formula & symmetry & method & result \\
\hline
PrErCu2O2S2 & P4mm & r²SCAN & electron mass m* in the basal (ab) plane 0.32 m₀; effective electron mass in the c direction 0.62 m₀ \\
GeS (germanium(II) sulfide) & P42/mnm, tetragonal & r²SCAN & electron mass m* in the basal (ab) plane 0.35 m₀; effective electron mass in the c direction 0.28 m₀ \\
CaKPS4 & P21/m, monoclinic & r2SCAN+rVV10 & effective mass of electrons along the crystallographic b axis 0.52 m₀; electron m* at 13° relative to the a axis 1.3 m₀; electron effective mass along a direction 13° from the reciprocal axis c* 1.6 m₀ \\
YMnW2O8 & P-1 & r2SCAN+U & effective electron mass along a direction 18° from [010] 3.6 m₀; effective mass of conduction electrons along a direction inclined 18° to the reciprocal lattice vector a* 4.2 m₀ \\